{"formula": "TlCu2Te2", "sg": "No. 139", "case": "geometry optimized at the r²SCAN level", "xc": "r2SCAN + Boltzmann transport with a constant mean free path", "remark": "this method missed its lab check; the mean Hall coefficient's sign depends on the scattering that is assumed; the bands' parts of the mean Hall coefficient nearly cancel, so unequal scattering could change even its sign; so anisotropic that a polycrystal's value can lie far from the mean", "ordinary RH at 295 K (H ∥ a, low-field limit, negative if electron-like) [×10⁻¹⁰ m³/C]": -0.833, "295 K low-field ordinary Hall coefficient (B along c, electrons negative, holes positive) [×10⁻¹⁰ m³/C]": 5.31, "direction-averaged initial slope dρ_H/dB of the ordinary Hall resistivity at 295 K (negative if electron-like) [×10⁻¹⁰ m³/C]": 1.22}
{"formula": "a-Al2O3 (7.2 F/nm²)", "case": "surface Al atom (bonded to F and 3 O, and to N of the adsorbate; 1.6 Å below the adsorbate-free surface's top heavy atom) beside intact adsorbed SiH(NMe2)3, adsorption density 0.90 nm⁻²", "xc": "PBEsol ΔSCF on r2SCAN+rVV10 geometries", "remark": "its lab check passed, but had no case like this; one small patch, and a learned potential made the glass; the surface is metastable, as it has a lower form; its calibration, in a metal, may not carry over", "Al 2p3/2 core ionization energy (relative to the vacuum level of the surface with no adsorbate, calibrated using one experimental peak) [eV]": 81.22}
{"formula": "SiCl4 adsorbed on hydroxylated monoclinic HfO2(-111), with 2.3 terminal OH, 2.3 bridging OH and 2.3 H2O per nm²", "case": "coverage 0.76 per nm², intact", "xc": "RPA+rSE@PBEsol//r2SCAN+rVV10", "remark": "not checked against measurements; at best metastable, as a reacted form is lower in r2SCAN+rVV10; a bond of the surface opens", "adsorption energy E_ads (negative = exothermic) [eV]": -1.37}
{"formula": "[1-210]-tilt (30-31) symmetric grain boundary in hexagonal close-packed ruthenium", "xc": "r2SCAN meta-GGA", "remark": "a lower structure may exist; may depend on the cell's size", "radius of the largest sphere that contains no nucleus [Å]": 2.12}
{"formula": "intermediate species in the vapor-phase ligand exchange of TiF4 with AlH3 producing TiHF3 and AlH2F", "case": "on the singlet surface, new bonds made with the old ones still present", "xc": "ωB97M-V//ωB97X-D3(BJ)", "remark": "not checked against measurements", "enthalpy relative to the separated reactants at 298 K [kJ mol⁻¹]": -86.6}
{"formula": "gas-phase reaction Ni(MeCp)2 + H2 → Ni(MeCp)H + MeCpH", "xc": "transition-state theory on ωB97M(2)//PBE0-D3(BJ)", "remark": "not checked against measurements; the saddle lies below the separated products; oxidative addition wasn't searched", "log10(k′/s⁻¹), with k′ the pseudo-first-order rate constant at 100 Pa co-reactant and 200 °C": -16.2, "log10(k′/s⁻¹), with k′ the pseudo-first-order rate constant at 100 Pa co-reactant and 300 °C": -12.7, "log10(k′/s⁻¹), with k′ the pseudo-first-order rate constant at 100 Pa co-reactant and 400 °C": -10.2}
{"formula": "dissociation of cyclo[CH(SiI3)CHCHCHCH]* into cyclo[CH(SiI2)CHCHCHCH]* and I* on the Ni-terminated (100) slab of δ-Ni2Si (b < a < c)", "xc": "RPBE//rev-vdW-DF2", "remark": "not checked against measurements", "reaction energy at infinite separation of the adsorbed species [eV]": -2.12}
{"formula": "sinoite (Si2N2O)", "case": "Fe_Si, ground-state configuration in each charge state", "xc": "HSE06 hybrid DFT", "remark": "the supercell may bias an open shell's anisotropy; not checked against measurements", "ΔEf (q = -2, EF = E_VBM) at a hydrostatic volume change ΔV/V0 = -1.5% [meV]": 203, "ΔEf (q = -2, EF = E_VBM) at a hydrostatic volume change ΔV/V0 = +1.5% [meV]": -209, "formation enthalpy change of the defect in charge state -2 with -2% equibiaxial strain in the (001) plane, Fermi energy at the valence-band edge [meV]": 473, "formation enthalpy change of the defect in charge state -2 with +2% equibiaxial strain in the (001) plane, Fermi energy at the valence-band edge [meV]": -541, "change in defect formation energy at -1% strain under uniaxial stress along [100], charge state -2, Fermi level at the VBM [meV]": 133, "change in defect formation energy at +1% strain under uniaxial stress along [100], charge state -2, Fermi level at the VBM [meV]": -150}
{"formula": "gas-phase reaction HfCp2Cl2 + cyclo[NHSiH2NHSiH2] → Hf(NHSiH2NHSiH2Cl)Cp2Cl", "case": "second reactant: a molecular model of a silazane ring of two Si; surface modeled: silicon nitride", "xc": "PW6B95-D3(BJ)//ωB97X-D3(BJ)", "remark": "not checked against measurements; a structure keeps a stray imaginary mode", "enthalpy change from reactants to products at 298 K [kJ mol⁻¹]": -60.7}
{"formula": "3-layer MoS2 nanosheet with AbA CaC AbA interlayer registry", "case": "registry given bottom first, anions in caps, applied Ez = D/ε0 with z pointing up, frozen ions, vacuum potential offset is upper side minus lower side, applied ramp subtracted", "xc": "rev-vdW-DF2", "remark": "not checked against measurements", "potential jump in a -2 V/nm applied perpendicular field [mV]": -3137.4, "potential jump in a -1 V/nm applied perpendicular field [mV]": -1568.7, "potential jump in a -0.4 V/nm applied perpendicular field [mV]": -627.5, "potential jump in a 0 V/nm applied perpendicular field [mV]": 0.0, "potential jump in a 0.4 V/nm applied perpendicular field [mV]": 627.5, "potential jump in a 1 V/nm applied perpendicular field [mV]": 1568.6}
{"formula": "a-InGaZnO (In:Ga:Zn = 1:3:2) with one O atom replaced by N", "case": "site: O, original first shell: 3 Ga at 1.86/1.87/2.19 Å + 1 In at 2.30 Å", "xc": "HSE06 hybrid DFT", "remark": "a learned potential made the glass; not checked against measurements, and a related check on crystals missed; the RPA puts such levels lower in energy; one site in one model; includes a lasting rearrangement of the glass", "transition level (+1/−1) below Ec [eV]": 1.03}
{"formula": "C", "sg": "Fd-3m", "case": "Cd on C's site, charge +1, 3 unpaired electrons, no free-carrier scattering, 1e20 defects/cm³", "xc": "r2SCAN + T-matrix and Boltzmann transport", "remark": "this method missed its lab check on dopants that give free carriers; leaves out scattering by the defect's spin or reorientation", "lattice thermal conductivity at 300 K with a boundary scattering length of 20 nm [W/m·K]": 62.2, "lattice thermal conductivity at 300 K with a boundary scattering length of 100 nm [W/m·K]": 169, "lattice thermal conductivity at 300 K with a boundary scattering length of 1000 nm [W/m·K]": 322}
{"formula": "underdense amorphous InGaZnO4 of density 5.53 g/cm³", "case": "O atom (of a hydroxyl; neighbours Ga at 2.05 Å (which has 4 O), In at 2.30 Å (6 O), In at 2.39 Å (5 O); H at 0.987 Å; 0.99 Å from the defect) at an O vacancy holding two H (charge +2; as one H on metal and a hydroxyl; the missing O was bonded to 2 In, 1 Ga and 1 Zn; nearest metals Ga at 1.7 Å, Zn at 2.0 Å, In at 2.6 Å, In at 2.9 Å and Ga at 3.1 Å)", "xc": "HSE06 ΔSCF on r2SCAN geometries", "remark": "a learned potential made the glass; without the cell's charged background, about 0.2 eV higher per unit of positive charge", "O 1s BE shift vs. mean O BE of the defect-free film [eV]": 1.74}
{"formula": "amorphous In-Ga-Zn oxide (In:Ga:Zn = 2:3:1)", "case": "O atom (bonded to 2 Ga; 3.45 Å from the defect) at an O vacancy holding one H (charge -1; as H on metal; the missing O was bonded to 1 In, 2 Ga and 1 Zn; nearest metals Zn at 1.5 Å, Ga at 1.8 Å, Ga at 2.1 Å, Zn at 2.6 Å and In at 3.6 Å)", "xc": "r2SCAN meta-GGA", "remark": "not checked against measurements; a learned potential made the glass; metals trap two of the electrons, and in HSE06 such forms are almost never as stable as charge +1; without the cell's charged background, about 0.2 eV higher per unit of positive charge; with the core hole its sign may differ", "ΔEB(O 1s, initial state) with respect to the pristine-film O average [eV]": -0.59, "initial-state ΔBE(O 1s) vs. the same atom without the defect [eV]": 0.13}
{"formula": "a-SiO2 with an OH site density of 4.1 sites/nm²", "case": "reaction [C2H3O2]* + HfCp(NMe2)3 → NMe2* + [C2H3O2]Hf(C5H5)(NMe2)2 (HfCp(NMe2)3 = (cyclopentadienyl)tris(dimethylamido)hafnium) at a full inhibitor layer of acetic acid (bound by AcOH + OH* → C2H3O2* + H2O; 3.4 per nm²), less one molecule per cell,, 10 Pa gas pressure, 1.45 nm² cell", "xc": "transition-state theory on ωB97M-V//r2SCAN+rVV10", "remark": "not checked against measurements; an unconfirmed saddle; one patch of a glass that a learned potential made; the slab has a lower form; with estimated vibrations", "log10 of the rate constant from the adsorbed state in s⁻¹ at 250 °C": -0.9}
{"formula": "reaction Zn(C2H5)(acac)* → Zn(acac)* + C2H5* on Ir(111)", "case": "acac: acetylacetonate", "xc": "optB88-vdW//rev-vdW-DF2", "remark": "this method puts whole depositions too far uphill", "reaction energy at infinite separation of the adsorbed species [eV]": -0.29}
{"formula": "SiCl4 adsorbed on Si-terminated PtSi(011) (axes b < a < c)", "xc": "optB88-vdW//rev-vdW-DF2", "remark": "the same calculation in rev-vdW-DF2 missed its lab check", "E_ads (negative if bound) [eV]": -0.51, "ΔE_form with HCl, SiH4 and H2 gases as the energy reference [eV]": -3.77}
{"formula": "gaseous HfCp2Br", "case": "name: bromobis(cyclopentadienyl)hafnium", "xc": "ωB97X-D3(BJ)", "zero-point energy EZP [eV]": 4.651}
{"formula": "reaction of gaseous TiBr4 with 4 SiH2Cl2(g) to give solid TiSi2, 2 SiBr2(g) and 8 HCl(g)", "xc": "optB88-vdW//rev-vdW-DF2", "remark": "this method missed its lab check, putting depositions too far uphill", "reaction energy (electronic) [eV]": 9.51, "reaction free energy at 200 °C with each gas at 1 bar [eV]": 6.18, "reaction free energy at 300 °C with each gas at 1 bar [eV]": 5.53, "reaction free energy at 400 °C with each gas at 1 bar [eV]": 4.88}
{"formula": "protolytic cleavage of a ligand from TiI4 by (CH3)2NNH2 yielding Ti(CH3N(CH3)NH)I3 and HI in the gas phase", "xc": "transition-state theory with Eckart tunneling on ωB97M-V//ωB97X-D3(BJ)", "remark": "this method missed its lab check on rates; overstated, as the saddle lies below the reactants", "log10(k∞/cm³ molecule⁻¹ s⁻¹) at 100 °C": -14.9, "log10(k∞/cm³ molecule⁻¹ s⁻¹) at 200 °C": -15.0, "log10(k∞/cm³ molecule⁻¹ s⁻¹) at 300 °C": -15.0, "log10(k∞/cm³ molecule⁻¹ s⁻¹) at 400 °C": -15.0}
{"formula": "amorphous Zn2SiO4", "case": "reaction Zn-O + H2O → Zn-OH + H-O of one molecule with one Zn-O bond, at one 2.07 Å bond picked as typical, with the attacked Zn bonded to 5 O, and the leaving O to 1 Si and 3 Zn at angles of 96°, 117° and 121° to the bond", "xc": "transition-state theory on r2SCAN+rVV10", "remark": "not checked against measurements; a learned potential made the glass; other bonds change too; the search is unsure in glasses with a metal; rough, as the saddle's unstable mode wasn't resolved; a higher saddle may lie on the way; no tunnelling or back reaction", "log₁₀ of the elementary-step rate constant in s⁻¹ once the molecule has reached the bond, at 400 °C": 8.6, "lg r at 400 °C (reaction frequency r per bond in s⁻¹, gas uptake equilibrated at 1 bar)": -4.6, "log₁₀ of the elementary-step rate constant in s⁻¹ once the molecule has reached the bond, at 900 °C": 10.5, "lg r at 900 °C (reaction frequency r per bond in s⁻¹, gas uptake equilibrated at 1 bar)": -0.8}
{"formula": "macedonite (PbTiO3)", "case": "Sn_Pb, atoms exchanged with reservoirs of the pure elements", "xc": "HSE06 hybrid DFT", "remark": "not checked against measurements", "ΔHf (EF = E_VBM + Eg/2) [eV]": 0.18, "most stable charge state with the Fermi level at midgap [e]": 0.00, "formation energy at the VBM for charge state +2 [eV]": -1.85, "formation energy at the VBM for charge state 0 [eV]": 0.18}
{"formula": "bare Pt(111) slab", "case": "inhibitor layer of acetylacetone (enol) (bound by Hacac → C5H7O2* + ½ H2), 1.67 nm² supercell", "xc": "rev-vdW-DF2//r2SCAN+rVV10", "remark": "r2SCAN+rVV10 missed its lab check on layers' densities and losses; the first product reacted further", "areal density at saturation (limit: no sites left, or further molecules bound more than 0.9 eV less strongly than the first) [molecules per nm²]": 2.4}
{"formula": "amorphous In-Ga-Zn-O (In:Ga:Zn = 4:1:1)", "case": "In atom (bonded to 6 O; 2.79 Å from the defect) at interstitial H (charge -1; as a hydroxyl; nearest metals In at 2.6 Å, In at 2.6 Å, Zn at 2.7 Å, In at 2.8 Å and In at 2.8 Å)", "xc": "LAK on r2SCAN geometries", "remark": "such values missed their lab check, which had only other elements; a learned potential made the glass; metals trap two of the electrons, and in HSE06 such forms are almost never as stable as charge +1", "¹¹⁵In quadrupolar coupling constant C_Q [MHz]": -110}
{"formula": "a-In-Zn-O (cation ratio In:Zn = 1:2)", "case": "O atom (bonded to 2 In and 1 Zn at 1.99 to 2.18 Å), defect-free quenched configuration #1", "xc": "HSE06 on r2SCAN geometries", "remark": "such values missed their lab check; a learned potential made the glass", "nuclear quadrupole coupling constant C_Q of ¹⁷O [MHz]": 4.02}
{"formula": "fcc Rh(111) – a-Ta3SiN2 – fcc Rh(111) junction, a-Ta3SiN2 melt-quenched and about 10 Å thick", "case": "lowest-energy of 3 small samples, listed bottom to top, close-packed rows parallel, both leads aligned", "xc": "r2SCAN meta-GGA", "remark": "a learned potential made the glass", "mean net Bader charge on interlayer Ta [e]": 1.46, "mean net Bader charge on interlayer Si [e]": 0.16, "mean net Bader charge on interlayer N [e]": -1.74}
{"formula": "rutile GeO2", "sg": "P42/mnm", "case": "Sb on Ge's site, charge +1, no free-carrier scattering, 1e20 defects/cm³", "xc": "PBEsol (partly with r2SCAN force constants) + T-matrix and Boltzmann transport", "remark": "the same calculation in r2SCAN missed its lab check on dopants that give free carriers", "mean phonon-defect scattering rate at 1.5 THz (mass perturbation only) [ns⁻¹]": 0.10, "mean phonon-defect scattering rate at 2 THz (mass perturbation only) [ns⁻¹]": 0.36, "mean phonon-defect scattering rate at 3 THz (mass perturbation only) [ns⁻¹]": 3.2, "mean phonon-defect scattering rate at 4 THz (mass perturbation only) [ns⁻¹]": 27, "mean phonon-defect scattering rate at 6 THz (mass perturbation only) [ns⁻¹]": 23, "mean phonon-defect scattering rate at 8 THz (mass perturbation only) [ns⁻¹]": 13}
{"formula": "perovskite-type SrHfO3 with 1 Hf atom and 2 O atoms removed from a cell of 8 formula units", "case": "most stable configuration found, fully relaxed, P1 symmetry, pseudocubic a ≤ b ≤ c, clamped single-domain values at 0 K", "xc": "DFT-LDA", "remark": "the same calculation in r2SCAN+rVV10 missed its lab check", "smallest principal static dielectric constant εs,min": 20.8, "second-largest eigenvalue of the total (electronic + ionic) dielectric tensor": 21.1, "maximum static dielectric eigenvalue ε_max": 25.8}
{"formula": "Ta", "sg": "Im-3m", "case": "large monolayer island on the (110) surface, unreconstructed, Wulff shape at 0 K from the step along [1-10], the step along [1-11] and the step along [001]", "xc": "DFT (PBEsol)", "remark": "the same calculation in r2SCAN+rVV10 missed its lab check", "greatest island width divided by narrowest island width": 1.38, "fraction of the island perimeter made up of steps along [1-10] [%]": 12, "fraction of the island perimeter made up of steps along [1-11] [%]": 46, "fraction of the island perimeter made up of steps along [001] [%]": 41}
{"formula": "beta-Si3N4", "case": "P_Si–V_N center, charge -1, spin 1/2, on the N site with 3 Si at a mean 1.74 Å, about C1 symmetry, nucleus: N with 3 Si at 1.72 to 1.81 Å, 3.3 Å from the atom with the most spin", "xc": "r2SCAN on HSE06 geometries", "remark": "this charge is never the stable one", "CQ(¹⁴N) [MHz]": -2.21, "atomic spin population (Voronoi partitioning) [electrons]": 0.047}
{"formula": "(2×1) reconstruction of clean Si(001)", "case": "band of the Si-Si stretch of SiH2 bonded to Cl and Si (mixed with the motion of the slab's own bonds; one mode per cell) at the reacting site after the step SiH3Cl(g) → SiH2Cl* + H* (at the two atoms of one dimer (bare Si and bare Si)), cell area 2.4 nm²", "xc": "DFT (PBEsol)", "remark": "the product may have lower forms", "wave number (harmonic) [cm-1]": 446}
{"formula": "polar o-phase (Pca21) ZrO2 containing uncompensated O vacancies at a site concentration of 1.56%", "case": "(111) film, ε_biaxial = +2%, Zr32O63 per cell", "xc": "DFT-LDA", "remark": "not checked against measurements", "computed energy gap (counting any defect levels) [eV]": 1.20}